compound, case, theory, remark, result
a-HfO₂ with an OH site density of 6.7 sites/nm², "reaction O-[C4H12NSi]* + Hf(OtBu)4 → O-Hf(OtBu)3* + [C4H12NSi]OtBu (Hf(OtBu)4 = tetrakis(tert-butoxo)hafnium) at a full inhibitor layer of bis(dimethylamino)dimethylsilane (bound by SiMe2(NMe2)2 + H* → SiC4H12N* + C2H7N; 1.7 per nm²), simulation cell cross-section 1.19 nm²", ωB97M-V//r2SCAN+rVV10, "not checked against measurements; from a constrained structure, not a true saddle; one patch of a glass that a learned potential made", ΔETS (vs. separated reactants) 0.87 eV
bare ruthenium(0001), "reaction HfCl4 → HfCl3* + Cl* at a full inhibitor layer of 3-hexyne (bound by hexyne → C6H9* + ½ H2; 3.2 per nm²), less one molecule per cell,, simulation cell cross-section 1.57 nm²", rev-vdW-DF2//r2SCAN+rVV10, not checked against measurements; the top may be a constrained point on the way into the layer, "ΔETS (vs. separated reactants) -0.01 eV; ΔETS, inhibited minus uninhibited surface, each at its best site 2.32 eV"
bare tungsten(110), "reaction Hf(NMe2)4 → C8H23HfN4* + H* (by C-H scission; Hf(NMe2)4 = tetrakis(dimethylamido)hafnium) at a full inhibitor layer of trimethoxy(propyl)silane (bound by Si(nPr)(OMe)3 → SiC5H13O2* + CH2O* + ½ H2; 2.0 per nm²), simulation cell cross-section 1.48 nm²", optB88-vdW//r2SCAN+rVV10, "not checked against measurements; an unconfirmed saddle; the inhibitors move aside, over an unknown barrier", "ΔETS (vs. separated reactants) 0.45 eV; activation energy Ea referenced to the adsorbed state 1.54 eV; ΔETS, inhibited minus uninhibited surface, each at its best site 3.37 eV"
"methyl-terminated amorphous SiO₂ with residual OH (2.8 Si-CH₃ and 1.4 OH per nm²), a model of SiOCH", "reaction O-H* + Hf(NMe2)4 → O-Hf(NMe2)3* + HNMe2 (Hf(NMe2)4 = tetrakis(dimethylamido)hafnium) at a full inhibitor layer of (dimethylamino)trimethylsilane (bound by SiMe3(NMe2) + H* → SiC3H9* + C2H7N; 0.7 per nm²), simulation cell cross-section 1.45 nm²", HSE06-D3(BJ)//r2SCAN+rVV10, not checked against measurements; one patch of a glass that a learned potential made; the slab may have a lower form; the top may be a constrained point on the way into the layer, ΔETS (vs. separated reactants) -0.38 eV
amorphous Al2O3 with 7.2 OH per nm², "reaction O-H* + MoCl5 → O-MoCl4* + HCl at a full inhibitor layer of methanesulfonic acid (bound by MeSO3H + OH* → CH3SO3* + H2O; 3.6 per nm²), 1.11 nm² cell", r2SCAN+rVV10, "not checked against measurements; a surface atom is drawn up, over an unknown barrier; an unconfirmed saddle; one patch of a glass that a learned potential made; other bonds change too; the slab has a lower form", "ΔETS (vs. separated reactants) 0.75 eV; activation energy Ea referenced to the adsorbed state 1.90 eV; ΔETS, inhibited minus uninhibited surface, each at its best site 2.07 eV"
bare Cu(111), "reaction HfCl4 → HfCl3* + Cl* at a full inhibitor layer of benzotriazole (bound by benzotriazole → C6H4N3* + ½ H2; 4.7 per nm²), 1.48 nm² cell", r2SCAN+rVV10, "not checked against measurements; from a constrained structure, not a true saddle", "ΔETS (vs. separated reactants) 1.81 eV; activation energy Ea referenced to the adsorbed state 2.15 eV; ΔETS, inhibited minus uninhibited surface, each at its best site 2.92 eV"
amorphous Si₃N₄ with 4.3×10¹⁴ cm⁻² NH₂ and 4.3×10¹⁴ cm⁻² NH, "reaction [C2H3O2]* + RuCp2 → C5H5* + [C2H3O2]Ru(C5H5) (RuCp2 = bis(cyclopentadienyl)ruthenium) at a full inhibitor layer of acetic acid (bound by AcOH + NH2* → C2H3O2* + NH3; 4.3 per nm²), simulation cell cross-section 1.16 nm²", ωB97M-V//r2SCAN+rVV10, "not checked against measurements; from a constrained structure, not a true saddle; its edge-sharing tetrahedra may be unusually reactive; one patch of a glass that a learned potential made; the slab has a lower form", ΔETS (vs. separated reactants) 4.05 eV; activation energy Ea referenced to the adsorbed state 4.91 eV
bare Mo(110), "reaction MoO2(acac)2 → C10H13MoO6* + H* (by C-H scission; MoO2(acac)2 = bis(acetylacetonato)dioxomolybdenum) at a full inhibitor layer of aniline (bound by aniline → C6H6N* + ½ H2; 2.6 per nm²), 1.54 nm² cell", r2SCAN+rVV10, not checked against measurements, "ΔETS (vs. separated reactants) 0.37 eV; activation energy Ea referenced to the adsorbed state 1.55 eV; ΔETS, inhibited minus uninhibited surface, each at its best site 6.90 eV"